{"formula": "NiAu2", "case": "(001) film, about 13 Å thick, with Pd for the outermost Au", "xc": "PBEsol", "⟨dNN⟩ [Å]": 2.533, "geometric thickness (center to center of the outermost atoms) [Å]": 11.59, "distance from a substituted site to the nearest host atom in the film [Å]": 2.496}
{"formula": "monoclinic Ni2S3Ta", "sg": "P21/m", "xc": "r2SCAN+D3(BJ)", "mean interlayer distance [Å]": 5.720}
{"formula": "tetragonal Ga2MoTa2", "sg": "P4/mbm", "xc": "PET-OMAD-S (machine-learned potential)", "remark": "without LO-TO splitting", "highest-frequency Γ mode without LO–TO splitting [cm-1]": 311}
{"formula": "Mg5Zn3O8", "sg": "P2/m", "case": "Ga substituting for Mg (site 3 of 3), 1 in 10", "xc": "r2SCAN-L", "remark": "doubtful: it includes the strain energy of another functional's geometry", "energy of substitution [eV]": 4.35}
{"formula": "AgCuZn2", "sg": "I-4m2", "case": "(100) surface, 3.7 Å film", "xc": "PET-MAD-S 1.6 (machine-learned potential)", "surface energy [J/m2]": 1.18}
{"formula": "Ir3Ni", "sg": "P-6m2", "xc": "r2SCAN+SOC", "calculated energy gap [eV]": 0.00}
{"formula": "tetragonal CoMoO6Sr2", "xc": "r2SCAN", "net spin moment [Bohr magnetons per atom]": 0.30}
{"formula": "orthorhombic AuPt (100) surface", "sg": "Cmmm", "case": "film thickness 6.9 Å", "xc": "PBEsol", "calculated energy gap [eV]": 0.00, "measured": "bulk Au0.5Pt0.5 (alloy): band gap = 0 eV (metallic, no gap)"}
{"formula": "HgZn2Te3", "sg": "Imm2", "case": "(010) surface, 19.7 Å film", "xc": "Stillinger-Weber (force field)", "surface energy [J/m2]": 0.69}
{"formula": "NpSe", "sg": "Fm-3m", "xc": "HSE06", "net spin moment [Bohr magnetons per atom]": 2.06}
{"formula": "monoclinic AsGa2In2P3 (010) surface", "sg": "Cm", "case": "film thickness 8.1 Å", "xc": "HISS", "EA [eV]": 3.50}
{"formula": "rhombohedral BaGa2Ir (11-20) surface", "sg": "R-3m", "case": "film thickness 12.8 Å", "xc": "r2SCAN", "surface energy [J/m2]": 0.96}
{"formula": "Zr2ZnN", "sg": "R-3m", "case": "(11-20) surface, 4.9 Å film", "xc": "r2SCAN", "DOS within ~0.2 eV of EF [states/eV per atom]": 0.557}
{"formula": "monoclinic ordered MoS1.2Se0.8", "sg": "Cm", "case": "nanosheet, layer count 1", "xc": "HSE06+D3(BJ)", "calculated energy gap [eV]": 2.04}
{"formula": "tetragonal CdP2Pb", "sg": "I-42d", "xc": "PET-MAD-S 1.6+D3(BJ) (machine-learned potential)", "enthalpy of formation [eV/atom]": 0.04}
{"formula": "monoclinic Ba6BiK3O3Sb2", "sg": "C2/m", "xc": "HSE06", "enthalpy of formation [eV/atom]": -1.58}